crystal & symmetry & system & functional & density of states within about 0.4 eV of the Fermi level [states/eV per atom] \\
\hline
La2CoNiN & P4/mmm & neutral Ni vacancy, 30-atom cell & HISS & 0.407 \\